DFT results

hybrid DFT (HSE06) predicts that the point defect S(O) in ordered Hf0.5Zr0.5O2 (Pc) (polar orthorhombic phase, Hf and Zr in alternate (001) planes, charge -1, spin 1/2, on the O site with 1 Hf and 2 Zr at a mean 2.11 Å, about C1 symmetry, nucleus: Zr with 7 O at 2.09 to 2.22 Å, 3.19 Å from the atom with the most spin) (remark: not checked against measurements) has a ⁹¹Zr nuclear quadrupole coupling constant (NQCC) of 11.7 MHz and an asymmetry parameter η of 0.63.

DD-PBE0 on HSE06 geometries predicts that the point defect Cr(Zr) in baddeleyite (ZrO2) (charge +1, spin 1/2, about C1 symmetry, nucleus: Zr with 7 O at 2.03 to 2.30 Å, 3.13 Å from the atom with the most spin) (remark: not checked against measurements) has a ⁹¹Zr nuclear quadrupole coupling constant (NQCC) of -23.1 MHz.